First-principles data

transition-state theory on ωB97M-V//r2SCAN+rVV10 (no better than guessing on published processes) gives the initial uptake of HfCl4 after the inhibitor (dimethylamino)trimethylsilane (100 Pa; a layer with a one-molecule gap in each cell wherever it stays) on amorphous Si3N4 with 4.3 NH2 and 4.3 NH per 100 Å² versus amorphous SiO2 with 4.1 OH per 100 Å² (precursor at 10 Pa) (remark: r2SCAN+rVV10 missed its lab check on sticking probabilities; first steps on ideal surfaces, not a film's selectivity; one patch of a glass that a learned potential made; the slab has a lower form; this approach missed its lab check on selectivity; uptake on Si3N4 may be too high; uptake on SiO2 may be too high) a log10 of the uptake rate ratio of Si3N4 to SiO2 at 150 °C of 1.3 and a log10 of the uptake rate ratio of Si3N4 to SiO2 at 250 °C of 1.9.